Computed values

Crystal, Space group, Theory, "Computed direct gap Eg,dir [eV]"
ordered Rb0.8Na0.2I, Immm, PBEsol, 3.592